We ran r2SCAN on an O atom (bonded to 1 In, 1 Ga and 2 Zn; 2.72 Å from the defect) at interstitial H (charge +1; as a hydroxyl; nearest metals Zn at 2.4 Å, Ga at 2.4 Å, Ga at 2.5 Å, Ga at 2.5 Å and Zn at 2.6 Å) in a-In–Ga–Zn–O with cation ratio In:Ga:Zn = 1:3:6 (remark: such values missed their lab check; a learned potential made the glass; includes a lasting rearrangement of the glass) and found that its quadrupole coupling C_Q of ¹⁷O is 2.28 MHz and its field-gradient asymmetry η is 0.48. When an O atom (bonded to 3 In and 1 Ga at 2.11 to 2.22 Å) in non-crystalline In-Ga oxide of metal composition In:Ga = 1:1 (pristine, quenched model 2) is calculated with r2SCAN (remark: such values missed their lab check; a learned potential made the glass), the quadrupole coupling C_Q of ¹⁷O is 3.67 MHz and the field-gradient asymmetry η is 0.41. When an O atom (bonded to 1 In, 1 Ga and 1 Zn at 1.84 to 2.13 Å) in amorphous InGaZnO₄ (pristine, quenched model 8) is calculated with r2SCAN with semicore states (remark: such values missed their lab check; a learned potential made the glass; the sign means little, as η is near 1), the quadrupole coupling C_Q of ¹⁷O is 3.49 MHz. When an O atom (bonded to 1 In and 2 Ga; 3.34 Å from the defect) at an O vacancy holding one H (charge -1; as H on metal; the missing O was bonded to 1 In, 1 Ga and 2 Zn; nearest metals Zn at 1.9 Å, Zn at 1.9 Å, In at 2.5 Å, Ga at 2.9 Å and In at 3.4 Å) in amorphous In-Ga-Zn oxide (In:Ga:Zn = 1:1:2) is calculated with HSE06 on r2SCAN geometries (remark: such values missed their lab check; a learned potential made the glass; it may ionize in a larger cell; metals trap two of the electrons, and in HSE06 such forms are almost never as stable as charge +1; includes a lasting rearrangement of the glass), the quadrupole coupling C_Q of ¹⁷O is 4.60 MHz.